Computed values

Q: What does PET-OMat-S (machine-learned potential) give for RhCuAl2 [P4/mmm] (remark: without LO-TO splitting)?
A: The highest zone-center phonon frequency is 345 cm-1.

Q: What does DFT (PBEsol) give for RbPb2I5 [I4/mcm] (at 4 GPa)?
A: The lattice constant a is 8.530 Å, the lattice constant c is 14.30 Å, the density is 7.242 g/cm³, the mean distance to the nearest neighbour is 3.193 Å, the shortest distance from I to its first shell of neighbours is 3.126 Å and the longest distance from I to its first shell of neighbours is 3.231 Å.

Q: What does DFT (PBE) give for SrMgFeH6 [F-43m]?
A: The formation energy is -0.33 eV/atom.

Task: estimate the DFT (PBE) result for MgHf2O5 [Cmcm] (+1% biaxial strain in the (010) plane).
Answer: calculated band gap 4.91 eV